DFT results

According to PBEsol, the (010) surface of strontium calcium gallium germanide Sr₂CaGa₂Ge₂ [No. 71] (4.6 Å film) has a work function of 2.73 eV.
According to r2SCAN, the (100) surface of intermetallic Ir₃RhIn₄ [No. 139] (9.1 Å film) has a work function of 4.77 eV.
At the PBEsol level, the (100) surface of tantalum cobalt silicide Ta₄CoSi [No. 97] (12.2 Å film) shows a work function of 3.76 eV.
According to r2SCAN, Sb substituting for Se (3-fold site) in a sheet of ZrSe3 (4.17% Sb) (remark: doubtful: the cells may differ in a second way, such as a distortion that only some of them made, so their differences needn't come from the stated change) has a work function of 4.67 eV.
At the r2SCAN+D3(BJ) level, a sheet of TiSnSe2Te2 [P2/m] (2 layers) shows a work function of 5.47 eV.
According to PBEsol, a (0001) film of intermetallic Mg₃YCu₃ (about 9 Å thick (on the ordered crystal's own axes)) has a work function of 3.70 eV.
According to MVS, the (010) surface of Y6BSe3S2 [C2/m] (17.6 Å film) has a work function of 2.30 eV.
At the r2SCAN level, a (11-20) film of TiVC2 (about 7 Å thick (on the ordered crystal's own axes), with Ta for the outermost V) shows a work function of 3.78 eV.
According to r2SCAN, the (100) surface of BaCu2GaS4 [I-42m] (12.7 Å film) has a work function of 5.26 eV.
At the WC level, a neutral V-on-Mo antisite in a sheet of MoVS4 (36-atom cell) shows a work function of 6.05 eV.
According to PBEsol, the (010) surface of Ag7Zn2Ga2 [Imm2] (5.9 Å film) has a work function of 4.33 eV.
At the PBEsol level, the (100) surface of SrZn3 [Pmmn] (4.3 Å film) shows a work function of 3.29 eV.
According to r2SCAN, the (10-10) surface of chromium monogermanide [No. 191] (14.3 Å film) has a work function of 4.44 eV.
At the HSE06+D3(BJ) level, a sheet of NbPtS₂Se₂ [No. 6] (2 layers) (remark: doubtful) shows a work function of 5.13 eV.
According to BEEF-vdW, the (110) surface of intermetallic Ru₂RhPt [No. 99] (3.8 Å film) has a work function of 5.37 eV.
At the PBEsol level, the (101) surface of intermetallic Zr₅GaSn₂ [No. 140] (12.2 Å film) shows a work function of 3.67 eV.